Computed values

We ran PBEsol on HSE06 geometries on a nearest-neighbor Zr(Hf)–Ti(Hf) pair in monoclinic hafnium dioxide in P2₁/c (charge -2, spin 1, about C1 symmetry, nucleus: Hf with 7 O at 2.05 to 2.27 Å, 3.39 Å from the atom with the most spin) (remark: hardly checked against measurements for such a metal; the isotropic part lacks core polarization) and found that its isotropic hyperfine coupling constant of ¹⁷⁷Hf is 3.56 MHz and its ¹⁷⁷Hf anisotropic hyperfine parameter b (A∥ = a + 2b) is -0.25 MHz.